* SrMo₁₅ in R-3m, two dopants in close proximity: rev-vdW-DF2 density of states within about 0.4 eV of the Fermi energy 0.640 states/eV per atom
* Zr2TiSn2Se10 in C2/m, neutral Se vacancy (next to 2 Ti and 1 Zr), 30-atom cell: r²SCAN+D3(BJ) calculated widest band gap in the vicinity of the Fermi level 0.776 eV, calculated energy gap between occupied and unoccupied states 0.030 eV
* (100)-oriented Ir₃Zn surface in Imm2, thickness t = 8.2 Å: DFT (r2SCAN) (remark: doubtful: it includes the strain energy of another functional's geometry) surface formation energy 2.69 J/m2
* Fe₂NiTe₂ in Ibam, ultrathin sheet, 2 ML: BEEF-vdW magnetic moment 1.17 μB per atom
* Mn₄CuS₈ in F-43m: PET-OMat-S (machine-learned potential) (remark: not the ground state) formation energy -0.60 eV/atom
* (110)-oriented MgSc₂Ir surface in Fm-3m, thickness t = 4.7 Å: DFT (PBEsol) density of states within about 0.2 eV of the Fermi energy 1.350 states/eV per atom
* Ga₄N₂PAs in Cm, neutral nitrogen antisite on the phosphorus site, supercell size: 32 atoms: optPBE-vdW density of states within about 0.4 eV of the Fermi energy 0.090 states/eV per atom
* Ca₄Cd₂AsPSb₂ in Cm: SCAN+rVV10 excess enthalpy over a mechanical mixture of Cmc21 Ca₂CdAsSb and Cmc21 Ca₂CdPSb 0.800 meV atom⁻¹
* WTi₂SiC₄ in Pm, boron at the carbon position (next to 1 Si, 2 Ti and 1 W), 1 of 16 replaced: r²SCAN+D3(BJ)-ATM substitution energy 1.25 eV
* KNbO3 in P4mm, Ra substituting for K, 1 in 6: DFT (PBEsol) lattice parameter a 4.010 Å, lattice parameter c 4.010 Å, doped-site bond distance d_avg, averaged over the 12 nearest neighbours 2.831 Å, volume change per atom 0.620 %
* Lu₂O₂Se in P6₃/mmc: DFT (PBEsol) formation energy -3.11 eV/atom
* (100)-oriented SrMg₂Rh₂ surface in P4/mbm, thickness t = 7.8 Å: DFT-LDA density of states within about 0.2 eV of the Fermi energy 0.722 states/eV per atom
* Sc₄Au₃In in R-3m: PET-MAD-S 1.6 (machine-learned potential) formation energy -0.78 eV/atom
* ordered Sn₀.₁₂₅Ge₀.₈₇₅ in R3, arsenic at the germanium position (site 1 of 3), 1 of 28 replaced: hybrid DFT (HSE06) density of states within about 0.4 eV of the Fermi energy 0.202 states/eV per atom
* In₃Ga₃N₄As₂ in Cm, neutral indium vacancy defect (next to 3 N), supercell size: 36 atoms: DFT (r2SCAN) average outward breathing displacement of the defect's nearest neighbours 0.480 Å, displacement d_max of the most displaced host atom 0.849 Å
* Cu6GaO8 in I4/mmm: r²SCAN+rVV10 density of states within about 0.4 eV of the Fermi energy 0.429 states/eV per atom
* Ta₃RuSe₈ in Cm, arsenic at the selenium position (site 2 of 4), 1 of 16 replaced: optB88-vdW (remark: doubtful: it includes the strain energy of another functional's geometry) substitution energy 1.56 eV
* ordered W₀.₆Mo₀.₄S₂ in Cm, ultrathin sheet, 1-layer slab: rVV10 calculated VBM–CBM gap 1.68 eV
* (111)-oriented Mg₂Rh₆C surface in Fm-3m, thickness t = 9.0 Å: DFT (r2SCAN) mean nearest-neighbour (NN) spacing 2.170 Å, height difference between the highest and lowest nuclei in the film 6.930 Å, minimum distance between any two atoms 1.984 Å
* (110)-oriented TiAu₂Cu surface in P4/mmm, thickness t = 8.4 Å: BEEF-vdW density of states within about 0.2 eV of the Fermi energy 0.641 states/eV per atom, spin polarization P close to the Fermi level 19.16 %, maximum local spin moment 0.900 μB
* (110)-oriented Rh₅Ni surface in P4/mmm, thickness t = 7.5 Å: vdW-DF2 work function φ 5.15 eV
* BaPtAl6 in P4/mmm, neutral Al vacancy (9-fold site), 32-atom cell: SCAN density of states within about 0.4 eV of the Fermi energy 0.342 states/eV per atom
* RuPdSb in F-43m: DFT (r2SCAN) incompressibility 160 GPa
* AgCu₂BiSe₄ in Fmm2: r²SCAN+D3(BJ)-ATM density of states within about 0.4 eV of the Fermi energy 0.561 states/eV per atom
* VMo₂CrN₄ in P-6m2, tungsten at the molybdenum position, 1 of 8 replaced: HSE03 density of states within about 0.4 eV of the Fermi energy 0.384 states/eV per atom
* YCu4Ga in Cmmm, In substituting for Ga, 1 in 6: BLYP density of states within about 0.4 eV of the Fermi energy 0.474 states/eV per atom
* (001)-oriented Ni₅GeAs₂ surface in Immm, thickness t = 11.2 Å: hybrid DFT (HSE06) (remark: doubtful: it includes the strain energy of another functional's geometry) surface formation energy 1.22 J/m2
* Nb3N2 in R-3c, (10-11) surface, 6.5 Å film: DFT (PBEsol) density of states within about 0.2 eV of the Fermi energy 0.633 states/eV per atom
* Sc3P in Pnma, Hf substituting for Sc (3-fold site), 1 in 24: DFT (PBEsol) substitution energy 0.18 eV
* ScNbPd₁₄ in P4/mmm, neutral palladium vacancy defect (site 4 of 5), supercell size: 32 atoms: hybrid DFT (HSE06) density of states within about 0.4 eV of the Fermi energy 0.543 states/eV per atom
* CaAl₂Te₄ in P4/nbm: GAM elastic constant C44 15.23 GPa
* (0001)-oriented Sr₃IrN₃ surface in P6₃/m, thickness t = 10.5 Å: PET-MAD-S 1.6 (machine-learned potential) surface formation energy 0.71 J/m2